Computed values

alpha-aluminium oxide, Zn on the Al site (ZnAl) / DD-RSH-CAM / shortest Zn–O bond length, q = +1 1.87 Å / Zn displacement from the ideal lattice site, charge state +1 0.35 Å / shortest Zn–O bond length, q = 0 1.89 Å / Zn displacement from the ideal lattice site, charge state 0 0.24 Å / shortest Zn–O bond length, q = -1 1.94 Å / Zn displacement from the ideal lattice site, charge state -1 0.17 Å
beta-gallia, Zn on the Ga site (ZnGa), on the 4i site with 4 O neighbours at a mean 1.85 Å / DFT (r2SCAN) / shortest Zn–O bond length, q = 0 1.88 Å / Zn displacement from the ideal lattice site, charge state 0 0.10 Å / shortest Zn–O bond length, q = -1 1.91 Å / Zn displacement from the ideal lattice site, charge state -1 0.02 Å
Aurivillius-phase SrBi2Ta2O9 (space group Cmc21), Zn on Ta's site / DD-RSH-CAM (remark: this charge state isn't settled) / shortest Zn–O bond length, q = +3 1.93 Å / Zn displacement from the ideal lattice site, charge state +3 0.30 Å / shortest Zn–O bond length, q = +2 1.95 Å / Zn displacement from the ideal lattice site, charge state +2 0.32 Å / shortest Zn–O bond length, q = 0 1.92 Å / Zn displacement from the ideal lattice site, charge state 0 0.34 Å
polar orthorhombic zirconium oxide, Zn interstitial (Zn_{i}) / DFT (r2SCAN) / shortest Zn–O bond length, q = 0 1.97 Å
B-tantalum(V) oxide, Zn interstitial (Zn_{i}) / DFT (r2SCAN) (remark: this charge state isn't settled) / shortest Zn–O bond length, q = +1 1.91 Å
Dy2O3 (space group Ia-3), interstitial Zn / DFT (r2SCAN) / shortest Zn–O bond length, q = 0 1.95 Å / shortest Zn–O bond length, q = -1 2.05 Å / shortest Zn–O bond length, q = -2 2.07 Å
trigonal LN, Zn interstitial (Zn_{i}) / hybrid DFT (HSE06) (remark: the guest may have taken a host atom's site) / shortest Zn–O bond length, q = +2 2.00 Å / shortest Zn–O bond length, q = +1 2.00 Å
HfZrO4 (space group P21), Zn on Hf's site, an ordered alloy / DD-RSH-CAM (remark: this charge state isn't settled) / shortest Zn–O bond length, q = +2 1.93 Å / Zn displacement from the ideal lattice site, charge state +2 0.58 Å / shortest Zn–O bond length, q = 0 1.95 Å / Zn displacement from the ideal lattice site, charge state 0 0.32 Å / shortest Zn–O bond length, q = -2 2.00 Å / Zn displacement from the ideal lattice site, charge state -2 0.24 Å
α-tellurium(IV) oxide, Zn on the Te site (ZnTe) / hybrid DFT (HSE06) / shortest Zn–O bond length, q = 0 1.96 Å / Zn displacement from the ideal lattice site, charge state 0 0.35 Å / shortest Zn–O bond length, q = -2 1.91 Å / Zn displacement from the ideal lattice site, charge state -2 0.44 Å
hexagonal lanthanum(III) oxide, Zn interstitial (Zn_{i}) / DFT (r2SCAN) / shortest Zn–O bond length, q = +2 1.96 Å / shortest Zn–O bond length, q = -3 2.08 Å / shortest Zn–O bond length, q = -4 2.16 Å
lead zirconate titanate 50/50 (space group R3m, no. 160), Zn on the Ti site (ZnTi) / DD-RSH-CAM (remark: this charge state isn't settled) / shortest Zn–O bond length, q = +2 1.95 Å / Zn displacement from the ideal lattice site, charge state +2 0.20 Å / shortest Zn–O bond length, q = -2 2.04 Å / Zn displacement from the ideal lattice site, charge state -2 0.02 Å
tetragonal barium titanium oxide, Zn on the Ti site (ZnTi) / DD-RSH-CAM (remark: the perfect host is probably unstable at 0 K; this charge state isn't settled) / shortest Zn–O bond length, q = +2 1.87 Å / Zn displacement from the ideal lattice site, charge state +2 0.75 Å / shortest Zn–O bond length, q = +1 1.87 Å / Zn displacement from the ideal lattice site, charge state +1 0.54 Å / shortest Zn–O bond length, q = -2 2.10 Å / Zn displacement from the ideal lattice site, charge state -2 0.01 Å